DFT results

BiGaO3 (space group R-3) / revPBE (remark: doubtful: it relaxed to a cell whose proportions differ from the given one's by over 8%) / conduction-band effective mass: 0.75 m_0
MnPd (space group C2/m, no. 12), under 6 GPa / SCAN / density of states N(E) averaged over approximately EF ± 0.4 eV: 0.527 states/eV per atom / largest single-site spin moment (m_max): 3.884 Bohr magnetons [experiment: MnPd (CuAuI type, P4/mmm) at ambient pressure: ordered moment = 4.4 μB (for Mn, 298 K, neutron diffraction)]
WTiO4 (space group Pmn21), at 8 GPa / vdW-DF-cx / cell volume per atom: 10 Å³/atom
potassium germanium iodide (KGeI3) (space group R3m, no. 160) / PBEsol / hole effective mass (harmonic mean over directions): 0.062 m_0
KLaTi2O6 (space group Amm2, no. 38) / PBEsol / density: 5.197 g/cm³ / average distance from each atom to its closest neighbor: 2.085 Å / a-axis lattice constant: 7.813 Å / lattice parameter b: 5.499 Å / unit-cell parameter c: 5.498 Å / avg. NN distance at the Ti site (6 neighbors): 1.955 Å
TiMoN2 (space group P63/mmc, no. 194) / PET-OMAD-S (machine-learned potential) / formation enthalpy: -1.2 eV atom⁻¹
ordered Ge0.25Si0.75 (space group P2/m, no. 10), ε = +1% along [100], all other strain components zero / Tersoff (force field) / strain energy per atom: 1.167 meV/atom / uniaxial normal stress (compression negative): 1.800 GPa
HfSe2 (space group P21/c), +1% biaxial strain in the (100) plane / PBE / longest Hf bond length in the first coordination shell: 2.846 Å / out-of-plane strain normal to (100): -0.623 %
ZrSi4CGe4 (space group Imm2) / r2SCAN / calculated bandgap: 0.0 eV
lanthanum dititanate (La2Ti2O7) (space group Cmc21, no. 36), (001) in-plane biaxial strain of +3% / PBEsol / conduction-band effective mass: 1.19 m_0
Ti5NbN6 (space group P-3m1, no. 164) / GFN1-xTB (tight binding) / K0: 236 GPa
MgLa6Ga (space group P4/mmm, no. 123) / PET-OMAD-S (machine-learned potential) / formation enthalpy: -0.2 eV atom⁻¹
rutile-type iridium oxide / PBEsol / a-axis lattice constant: 4.467 Å / unit-cell parameter c: 3.151 Å / density: 11.84 g/cm³ / average distance from each atom to its closest neighbor: 1.950 Å / minimum first-shell distance around O: 1.950 Å / longest O bond length in the first coordination shell: 1.986 Å [experiment: a = 4.51, c = 3.15 Å (rutile), density = 11.7 g/cm³]
zinc selenide (ZnSe) (space group R3m, no. 160), in the ZnS lattice / mBJ / calculated bandgap: 3.5 eV [experiment: unstrained ZnSe (phase not stated): band gap = 2.82 eV (direct, low temperature)]
Ti2V2Mn2FeCo (space group P4mm, no. 99), under uniaxial strain of -2% in the [001] direction / PBEsol / a-axis lattice constant: 4.092 Å / unit-cell parameter c: 5.652 Å / density: 7.409 g/cm³ / average distance from each atom to its closest neighbor: 2.464 Å / minimum first-shell distance around Co: 2.488 Å / longest Co bond length in the first coordination shell: 2.918 Å
KCuMoN2 (space group P-4m2, no. 115), under uniaxial strain of -1.5% in the [100] direction / PBE / calculated bandgap: 0.0 eV
ordered SnGe0.5Si1.5N4 (space group Pm, no. 6), under uniaxial strain of +1.2% in the [001] direction / r2SCAN / longest N bond length in the first coordination shell: 2.023 Å
HfWN2 (space group P-6m2, no. 187) / r2SCAN / density of states N(E) averaged over approximately EF ± 0.2 eV: 0.136 states/eV per atom
Cd3Hg2S3Se2 (space group R3m), -1.5% biaxial strain in the (0001) plane, other dimensions held / Stillinger-Weber (force field) / lowest optical phonon frequency at Γ (imaginary shown as negative): 35.39 cm-1
SrTiNi2Zn (space group Amm2, no. 38), (001) in-plane biaxial strain of -2% / PBEsol / density of states N(E) averaged over approximately EF ± 0.2 eV: 0.773 states/eV per atom / strain energy per atom: 2.929 meV/atom / average in-plane stress (tensile positive): -1.268 GPa
Nb4ZrN5 (space group R-3m, no. 166) / PET-OMat-S (machine-learned potential) / lowest optical phonon frequency at Γ (imaginary shown as negative): 86.45 cm-1
ordered AgCl0.6I0.4 (space group Immm, no. 71) / GFN1-xTB (tight binding) (remark: doubtful) / hole effective mass (harmonic mean over directions): 0.739 m_0
Zr2TiPtSi4 (space group Pm, no. 6), (001) in-plane biaxial strain of +1% / PET-MAD-S 1.6 (machine-learned potential) / strain energy per atom: 1.699 meV/atom / average in-plane stress (tensile positive): 1.611 GPa
CoNi2WO6 (space group R3, no. 146), under 2 GPa / PBE / a-axis lattice constant: 5.036 Å / unit-cell parameter c: 14.11 Å / density: 7.333 g/cm³ / average distance from each atom to its closest neighbor: 1.953 Å / minimum first-shell distance around W: 1.896 Å / longest W bond length in the first coordination shell: 2.014 Å